First-principles data

[scalar-relativistic r2SCAN] free pair of neutral bromine and antimony atoms, lowest-lying state found, rV(r)/(Z_1Z_2) in atomic units (remark: not checked against measurements): screening function χ at an internuclear separation of 0.3 Å = 0.123, screening function χ at an internuclear separation of 0.35 Å = 0.0980, screening function χ at an internuclear separation of 0.4 Å = 0.0787, screening function χ at an internuclear separation of 0.45 Å = 0.0624, screening function χ at an internuclear separation of 0.5 Å = 0.0503, screening function χ at an internuclear separation of 0.6 Å = 0.0345
[scalar-relativistic r2SCAN] free pair of neutral strontium and hafnium atoms, lowest-lying state found, rV(r)/(Z_1Z_2) in atomic units (remark: not checked against measurements; lacks spin-orbit coupling, which matters here): screening function χ at an internuclear separation of 1.8 Å = 0.000397, screening function χ at an internuclear separation of 2 Å = 0.000194, screening function χ at an internuclear separation of 2.2 Å = 8.75e-05, screening function χ at an internuclear separation of 2.4 Å = 3.1e-05, screening function χ at an internuclear separation of 2.6 Å = -4.45e-06, screening function χ at an internuclear separation of 2.8 Å = -2.93e-05
[scalar-relativistic r2SCAN] free pair of neutral germanium and tantalum atoms, lowest-lying state found, rV(r)/(Z_1Z_2) in atomic units (remark: not checked against measurements; lacks spin-orbit coupling, which matters here): screening function χ at an internuclear separation of 1.6 Å = 0.000470, screening function χ at an internuclear separation of 1.8 Å = 9.67e-05, screening function χ at an internuclear separation of 2 Å = -8.74e-05, screening function χ at an internuclear separation of 2.2 Å = -0.000178
[scalar-relativistic r2SCAN] free pair of neutral manganese and platinum atoms, lowest-lying state found, rV(r)/(Z_1Z_2) in atomic units (remark: not checked against measurements): screening function χ at an internuclear separation of 0.7 Å = 0.0181, screening function χ at an internuclear separation of 0.8 Å = 0.0117, screening function χ at an internuclear separation of 0.9 Å = 0.00774
[scalar-relativistic r2SCAN] free pair of neutral helium and iridium atoms, lowest-lying state found, rV(r)/(Z_1Z_2) in atomic units (remark: not checked against measurements): screening function χ at an internuclear separation of 0.1 Å = 0.425, screening function χ at an internuclear separation of 0.125 Å = 0.363, screening function χ at an internuclear separation of 0.15 Å = 0.310, screening function χ at an internuclear separation of 0.2 Å = 0.229, screening function χ at an internuclear separation of 0.25 Å = 0.174, screening function χ at an internuclear separation of 0.3 Å = 0.137
[scalar-relativistic r2SCAN] free pair of neutral aluminum and chromium atoms, lowest-lying state found, rV(r)/(Z_1Z_2) in atomic units (remark: not checked against measurements): screening function χ at an internuclear separation of 0.45 Å = 0.0895, screening function χ at an internuclear separation of 0.5 Å = 0.0734, screening function χ at an internuclear separation of 0.6 Å = 0.0519, screening function χ at an internuclear separation of 0.7 Å = 0.0386, screening function χ at an internuclear separation of 0.8 Å = 0.0289, screening function χ at an internuclear separation of 0.9 Å = 0.0208
[scalar-relativistic r2SCAN] free pair of neutral nitrogen and zinc atoms, lowest-lying state found, rV(r)/(Z_1Z_2) in atomic units (remark: not checked against measurements): screening function χ at an internuclear separation of 0.9 Å = 0.0141, screening function χ at an internuclear separation of 1 Å = 0.00972, screening function χ at an internuclear separation of 1.1 Å = 0.00643, screening function χ at an internuclear separation of 1.2 Å = 0.00408, screening function χ at an internuclear separation of 1.3 Å = 0.00246, screening function χ at an internuclear separation of 1.4 Å = 0.00139
[scalar-relativistic r2SCAN] free pair of neutral arsenic and molybdenum atoms, lowest-lying state found, rV(r)/(Z_1Z_2) in atomic units (remark: not checked against measurements): screening function χ at an internuclear separation of 1.3 Å = 0.00284, screening function χ at an internuclear separation of 1.4 Å = 0.00192, screening function χ at an internuclear separation of 1.5 Å = 0.00122, screening function χ at an internuclear separation of 1.6 Å = 0.000720, screening function χ at an internuclear separation of 1.8 Å = 0.000106, screening function χ at an internuclear separation of 2 Å = -0.000178
[scalar-relativistic r2SCAN] free pair of neutral beryllium and cobalt atoms, lowest-lying state found, rV(r)/(Z_1Z_2) in atomic units (remark: not checked against measurements): screening function χ at an internuclear separation of 0.1 Å = 0.501, screening function χ at an internuclear separation of 0.125 Å = 0.438, screening function χ at an internuclear separation of 0.15 Å = 0.385, screening function χ at an internuclear separation of 0.2 Å = 0.296, screening function χ at an internuclear separation of 0.25 Å = 0.228, screening function χ at an internuclear separation of 0.3 Å = 0.177
[scalar-relativistic r2SCAN] free pair of neutral oxygen and xenon atoms, lowest-lying state found, rV(r)/(Z_1Z_2) in atomic units (remark: not checked against measurements): screening function χ at an internuclear separation of 1.8 Å = 0.000137, screening function χ at an internuclear separation of 2 Å = 0.000139, screening function χ at an internuclear separation of 2.2 Å = 0.000154, screening function χ at an internuclear separation of 2.4 Å = 4.91e-05, screening function χ at an internuclear separation of 2.6 Å = -7.73e-07, screening function χ at an internuclear separation of 2.8 Å = -2.06e-05
[scalar-relativistic r2SCAN] free pair of neutral copper and xenon atoms, lowest-lying state found, rV(r)/(Z_1Z_2) in atomic units (remark: not checked against measurements): screening function χ at an internuclear separation of 0.7 Å = 0.0228, screening function χ at an internuclear separation of 0.8 Å = 0.0157, screening function χ at an internuclear separation of 0.9 Å = 0.0107, screening function χ at an internuclear separation of 1 Å = 0.00728, screening function χ at an internuclear separation of 1.1 Å = 0.00501, screening function χ at an internuclear separation of 1.2 Å = 0.00349
[scalar-relativistic r2SCAN] free pair of neutral germanium and technetium atoms, lowest-lying state found, rV(r)/(Z_1Z_2) in atomic units (remark: not checked against measurements; r2SCAN's free Tc atom has a configuration that isn't the lowest in CCSD(T)): screening function χ at an internuclear separation of 1.6 Å = 0.000570, screening function χ at an internuclear separation of 1.8 Å = -4.6e-06, screening function χ at an internuclear separation of 2 Å = -0.000277
[scalar-relativistic r2SCAN] an isolated pair of neutral Ge and Tl atoms, lowest electronic state found, the interaction energy over the bare nuclei's repulsion (remark: not checked against measurements; lacks spin-orbit coupling, which matters here): screening function χ at an internuclear separation of 1.8 Å = 0.000230, screening function χ at an internuclear separation of 2 Å = 5e-05, screening function χ at an internuclear separation of 2.2 Å = -6.54e-05, screening function χ at an internuclear separation of 2.4 Å = -0.000127
[scalar-relativistic r2SCAN] an isolated pair of neutral Te and Re atoms, lowest electronic state found, the interaction energy over the bare nuclei's repulsion (remark: not checked against measurements; lacks spin-orbit coupling, which matters here): screening function χ at an internuclear separation of 1.1 Å = 0.00389, screening function χ at an internuclear separation of 1.2 Å = 0.00278, screening function χ at an internuclear separation of 1.3 Å = 0.00198, screening function χ at an internuclear separation of 1.4 Å = 0.00140, screening function χ at an internuclear separation of 1.5 Å = 0.000969, screening function χ at an internuclear separation of 1.6 Å = 0.000640
[scalar-relativistic r2SCAN] free pair of neutral manganese and mercury atoms, lowest-lying state found, rV(r)/(Z_1Z_2) in atomic units (remark: not checked against measurements): screening function χ at an internuclear separation of 1.3 Å = 0.00228, screening function χ at an internuclear separation of 1.4 Å = 0.00167, screening function χ at an internuclear separation of 1.5 Å = 0.00123, screening function χ at an internuclear separation of 1.6 Å = 0.000879, screening function χ at an internuclear separation of 1.8 Å = 0.000439, screening function χ at an internuclear separation of 2 Å = 0.000215
[scalar-relativistic r2SCAN] free pair of neutral titanium and cesium atoms, lowest-lying state found, rV(r)/(Z_1Z_2) in atomic units (remark: not checked against measurements): screening function χ at an internuclear separation of 0.3 Å = 0.133, screening function χ at an internuclear separation of 0.35 Å = 0.105, screening function χ at an internuclear separation of 0.4 Å = 0.0845, screening function χ at an internuclear separation of 0.45 Å = 0.0693, screening function χ at an internuclear separation of 0.5 Å = 0.0565, screening function χ at an internuclear separation of 0.6 Å = 0.0374
[scalar-relativistic r2SCAN] free pair of neutral molybdenum and antimony atoms, lowest-lying state found, rV(r)/(Z_1Z_2) in atomic units (remark: not checked against measurements): screening function χ at an internuclear separation of 2.4 Å = -0.000146
[scalar-relativistic r2SCAN] free pair of neutral potassium and tungsten atoms, lowest-lying state found, rV(r)/(Z_1Z_2) in atomic units (remark: not checked against measurements): screening function χ at an internuclear separation of 0.7 Å = 0.0210, screening function χ at an internuclear separation of 0.8 Å = 0.0145, screening function χ at an internuclear separation of 0.9 Å = 0.0101
[scalar-relativistic r2SCAN] free pair of neutral chlorine and rhenium atoms, lowest-lying state found, rV(r)/(Z_1Z_2) in atomic units (remark: not checked against measurements; lacks spin-orbit coupling, which matters here): screening function χ at an internuclear separation of 1.6 Å = 0.000468, screening function χ at an internuclear separation of 1.8 Å = -7.46e-05, screening function χ at an internuclear separation of 2 Å = -0.000321
[scalar-relativistic r2SCAN] free pair of neutral manganese and strontium atoms, lowest-lying state found, rV(r)/(Z_1Z_2) in atomic units (remark: not checked against measurements): screening function χ at an internuclear separation of 0.6 Å = 0.0389, screening function χ at an internuclear separation of 0.7 Å = 0.0268, screening function χ at an internuclear separation of 0.8 Å = 0.0179, screening function χ at an internuclear separation of 0.9 Å = 0.0119, screening function χ at an internuclear separation of 1 Å = 0.00822, screening function χ at an internuclear separation of 1.1 Å = 0.00566
[scalar-relativistic r2SCAN] free pair of neutral strontium and ruthenium atoms, lowest-lying state found, rV(r)/(Z_1Z_2) in atomic units (remark: not checked against measurements; the basis may hold a barely bound electron too tightly): screening function χ at an internuclear separation of 0.4 Å = 0.0807
[scalar-relativistic r2SCAN] an isolated pair of neutral Li and Pb atoms, lowest electronic state found, the interaction energy over the bare nuclei's repulsion (remark: not checked against measurements): screening function χ at an internuclear separation of 0.125 Å = 0.355, screening function χ at an internuclear separation of 0.15 Å = 0.302, screening function χ at an internuclear separation of 0.2 Å = 0.224, screening function χ at an internuclear separation of 0.25 Å = 0.174, screening function χ at an internuclear separation of 0.3 Å = 0.139, screening function χ at an internuclear separation of 0.35 Å = 0.111
[scalar-relativistic r2SCAN] free pair of neutral ruthenium and silver atoms, lowest-lying state found, rV(r)/(Z_1Z_2) in atomic units (remark: not checked against measurements): screening function χ at an internuclear separation of 1.4 Å = 0.00167, screening function χ at an internuclear separation of 1.5 Å = 0.00116, screening function χ at an internuclear separation of 1.6 Å = 0.000795, screening function χ at an internuclear separation of 1.8 Å = 0.000319, screening function χ at an internuclear separation of 2 Å = 6.52e-05, screening function χ at an internuclear separation of 2.2 Å = -6.13e-05
[scalar-relativistic r2SCAN] free pair of neutral titanium and molybdenum atoms, lowest-lying state found, rV(r)/(Z_1Z_2) in atomic units (remark: not checked against measurements): screening function χ at an internuclear separation of 0.25 Å = 0.180, screening function χ at an internuclear separation of 0.3 Å = 0.144, screening function χ at an internuclear separation of 0.35 Å = 0.113, screening function χ at an internuclear separation of 0.4 Å = 0.0896, screening function χ at an internuclear separation of 0.45 Å = 0.0724, screening function χ at an internuclear separation of 0.5 Å = 0.0591
[scalar-relativistic r2SCAN] an isolated pair of neutral B and Zn atoms, lowest electronic state found, the interaction energy over the bare nuclei's repulsion (remark: not checked against measurements): screening function χ at an internuclear separation of 1.4 Å = 0.00244, screening function χ at an internuclear separation of 1.5 Å = 0.00145, screening function χ at an internuclear separation of 1.6 Å = 0.000789, screening function χ at an internuclear separation of 1.8 Å = -0.000163, screening function χ at an internuclear separation of 2 Å = -0.000600
[scalar-relativistic r2SCAN] an isolated pair of neutral Cr and Hg atoms, lowest electronic state found, the interaction energy over the bare nuclei's repulsion (remark: not checked against measurements): screening function χ at an internuclear separation of 2.2 Å = 6.89e-05, screening function χ at an internuclear separation of 2.4 Å = 4.67e-06, screening function χ at an internuclear separation of 2.6 Å = -2.35e-05
[scalar-relativistic r2SCAN] free pair of neutral arsenic and tellurium atoms, lowest-lying state found, rV(r)/(Z_1Z_2) in atomic units (remark: not checked against measurements; the basis may hold a barely bound electron too tightly): screening function χ at an internuclear separation of 0.4 Å = 0.0789
[scalar-relativistic r2SCAN] free pair of neutral silicon and gallium atoms, lowest-lying state found, rV(r)/(Z_1Z_2) in atomic units (remark: not checked against measurements): screening function χ at an internuclear separation of 1.8 Å = 5.56e-05, screening function χ at an internuclear separation of 2 Å = -0.000540, screening function χ at an internuclear separation of 2.2 Å = -0.000868
[scalar-relativistic r2SCAN] free pair of neutral helium and argon atoms, lowest-lying state found, rV(r)/(Z_1Z_2) in atomic units (remark: this method missed its lab check on noble gases' repulsion below 80 eV): screening function χ at an internuclear separation of 1.2 Å = 0.0249, screening function χ at an internuclear separation of 1.3 Å = 0.0196, screening function χ at an internuclear separation of 1.4 Å = 0.0151, screening function χ at an internuclear separation of 1.5 Å = 0.0115, screening function χ at an internuclear separation of 1.6 Å = 0.00861, screening function χ at an internuclear separation of 1.8 Å = 0.00470
[scalar-relativistic r2SCAN] an isolated pair of neutral Se and Ba atoms, lowest electronic state found, the interaction energy over the bare nuclei's repulsion (remark: not checked against measurements): screening function χ at an internuclear separation of 0.7 Å = 0.0235, screening function χ at an internuclear separation of 0.8 Å = 0.0162, screening function χ at an internuclear separation of 0.9 Å = 0.0115, screening function χ at an internuclear separation of 1 Å = 0.00840, screening function χ at an internuclear separation of 1.1 Å = 0.00626, screening function χ at an internuclear separation of 1.2 Å = 0.00468
[scalar-relativistic r2SCAN] free pair of neutral ruthenium and lead atoms, lowest-lying state found, rV(r)/(Z_1Z_2) in atomic units (remark: not checked against measurements): screening function χ at an internuclear separation of 0.4 Å = 0.0624, screening function χ at an internuclear separation of 0.45 Å = 0.0490, screening function χ at an internuclear separation of 0.5 Å = 0.0392, screening function χ at an internuclear separation of 0.6 Å = 0.0261, screening function χ at an internuclear separation of 0.7 Å = 0.0176, screening function χ at an internuclear separation of 0.8 Å = 0.0119
[scalar-relativistic r2SCAN] free pair of neutral magnesium and iridium atoms, lowest-lying state found, rV(r)/(Z_1Z_2) in atomic units (remark: not checked against measurements): screening function χ at an internuclear separation of 0.6 Å = 0.0335, screening function χ at an internuclear separation of 0.7 Å = 0.0230, screening function χ at an internuclear separation of 0.8 Å = 0.0162